Computed values

formula  symmetry  case  method  remark  result
FeNi2W  P4/mmm  -  WC  -  density of electronic states g(E) within roughly 0.4 eV on either side of the Fermi level 0.766 states/eV per atom
titanium diboride  P-3m1  Mn_{Ti}, substituted fraction x = 1/18  r²SCAN+rVV10  -  density of electronic states g(E) within roughly 0.4 eV on either side of the Fermi level 0.146 states/eV per atom; spin polarization near the Fermi level 21.25 %; total spin magnetic moment of the cell 3.507 μB; maximum site-projected spin moment 3.170 μB
LaMnOTe2  C2/m  -  r2SCAN  not the ground state  density of electronic states g(E) within roughly 0.4 eV on either side of the Fermi level 0.207 states/eV per atom; maximum site-projected spin moment 4.161 μB
AgIn2Ga9  P4/mmm  V_{In}^×, 24-atom supercell  HSE06  -  density of electronic states g(E) within roughly 0.4 eV on either side of the Fermi level 0.355 states/eV per atom
Nb8As3P5  Pmm2  Sb substituting for P (site 3 of 5), 20% Sb  LDA  -  density of electronic states g(E) within roughly 0.4 eV on either side of the Fermi level 0.358 states/eV per atom
Ta3WO6  R3  Mo substituting for Ta (site 3 of 3), 1 in 12  HSE06  doubtful: the cells may differ in a second way, such as a distortion that only some of them made, so their differences needn't come from the stated change  density of electronic states g(E) within roughly 0.4 eV on either side of the Fermi level 0.171 states/eV per atom
Ti3Ge  I4/mmm  Sn_{Ge}, substituted fraction x = 1/9  PBEsol  -  density of electronic states g(E) within roughly 0.4 eV on either side of the Fermi level 1.152 states/eV per atom
ZrNbSn2S8  Pm  Ga substituting for Sn (site 2 of 2), 1 in 8  rev-vdW-DF2  -  density of electronic states g(E) within roughly 0.4 eV on either side of the Fermi level 0.200 states/eV per atom